First-principles data

Crystal & Symmetry & Method & ΔEf [eV per atom] & lab value \\
\hline
SnAgSrBa & F-43m, No. 216 & r2SCAN meta-GGA & -0.51 & - \\
guanidinium hexafluorosilicate & C2/m, No. 12 & r2SCAN+rVV10 & -1.20 & - \\
Eu3OsO7 & Cmcm & r2SCAN meta-GGA & -2.60 & - \\
CrRu3 & Imm2 & r2SCAN meta-GGA & 0.04 & - \\
ZnCrZr2 & P4/mmm, No. 123 & r2SCAN meta-GGA & -0.06 & - \\
Ru3Sc3Ce & R3m, No. 160 & r2SCAN meta-GGA & -0.54 & - \\
TmIr2 & Fd-3m & r2SCAN meta-GGA & -0.93 & - \\
Ni2B & Fddd & r2SCAN meta-GGA & -0.26 & Ni2B (tetragonal, I4/mcm): formation enthalpy = -63.8 kJ/mol (298 K) \\
In5La4Sr & P4/mmm, No. 123 & r2SCAN meta-GGA & -0.61 & - \\
In2MnK2O6 & C2/m, No. 12 & r2SCAN+U & -1.89 & - \\
Ba2CuRhO6 & C2/m & r2SCAN meta-GGA & -1.72 & - \\
RbBiSiS4 & P21/c & r2SCAN+rVV10 & -0.94 & - \\